Calculated properties

[SCAN] Mg-La-Ni compound MgLaNi4 (F-43m), Li-for-Mg substitution, 1/4 substitution: near-Fermi-level density of states (DOS, window half-width ≈ 0.4 eV) = 0.755 states/eV per atom
[HSE03] lanthanum yttrium lutetium oxide La2YLu3O9 (P3m1), S-for-O substitution (site 7 of 9), 11.1% S substitution: calculated largest gap near EF = 3.797 eV, calculated energy separation between the highest filled and lowest empty states = 3.797 eV
[HISS] Ca2NCl (P6_3/mmc): calculated Eg (direct) = 4.227 eV
[PET-OMAD-S (machine-learned potential)] Hf3ScGe4Sb4 (I4mm): volume per atom = 20.3 Å³/atom
[r2SCAN+SOC] Rh-Zn compound RhZn15 (P312), neutral Zn vacancy (site 2 of 5), simulation box of 48 atoms: near-Fermi-level density of states (DOS, window half-width ≈ 0.4 eV) = 0.250 states/eV per atom
[HISS] HfZrS2Se2 (P2_1/m), freestanding sheet, layer count 1: calculated Eg = 1.83 eV
[r2SCAN meta-GGA] Mo-Mn-Ni compound MoMnNi14 (P4/mmm), neutral Mn-on-Ni antisite defect (site 5 of 5), simulation box of 32 atoms: mean radial displacement of the defect's first coordination shell (positive outward) = 0.022 Å, maximum change in position of a host atom = 0.057 Å
[HSE12] IrSbAs, (001) film, about 9 Å thick (on the ordered crystal's own axes), with P for the outermost As: calculated Eg = 0.00 eV
[r2SCAN meta-GGA] Ti4Al5 (I4/mmm), (110) surface, 18.3 Å film: surface formation energy = 1.95 J/m²
[DFT (PBEsol)] palladium telluride Pd2Te3 (R-3c), (10-11)-oriented surface, 5.8 Å thin film: near-Fermi-level density of states (DOS, window half-width ≈ 0.2 eV) = 0.666 states/eV per atom
[vdW-DF-cx] W-Co-Cu-Al compound W4CoCuAl10 (P4/mmm): near-Fermi-level density of states (DOS, window half-width ≈ 0.4 eV) = 0.353 states/eV per atom, spin polarization near the Fermi level = -36.08 %, largest local magnetic moment (spin contribution) = 1.189 Bohr magnetons
[rVV10] W3VS7Se (Pm): near-Fermi-level density of states (DOS, window half-width ≈ 0.4 eV) = 0.325 states/eV per atom